Computed values

Q: What does r2SCAN on PBEsol geometries give for tantalum atoms randomly occupying titanium lattice sites in TiSi2 (space group Fddd) (2.9 defects per 100 lattice sites, i.e. 9% of the Ti sublattice)?
A: The approx. Ti share of PDOS(E_F) is 77 %, the approx. Si share of PDOS(E_F) is 18 % and the approx. Ta share of PDOS(E_F) is 6 %.

Q: What does r2SCAN on PBEsol geometries give for randomly placed Ar atoms on W sites in W (space group Im-3m) (3.0 per 100 lattice sites)?
A: The approx. W share of PDOS(E_F) is 98 % and the approx. Ar share of PDOS(E_F) is 2 %.

Task: estimate the r2SCAN on PBEsol geometries result for tungsten atoms randomly occupying copper lattice sites in Cu (space group Fm-3m) (12.0 for every 100 atomic sites of the perfect crystal).
Answer: approx. Cu share of PDOS(E_F) 62 % and approx. W share of PDOS(E_F) 38 %

Q: What does r2SCAN on PBEsol geometries give for phosphorus atoms randomly occupying aluminum lattice sites in CuAl2 (space group I4/mcm) (2.9 defects per 100 lattice sites, i.e. 4% of the Al sublattice)?
A: The approx. Cu share of PDOS(E_F) is 54 %, the approx. Al share of PDOS(E_F) is 43 % and the approx. P share of PDOS(E_F) is 3 %.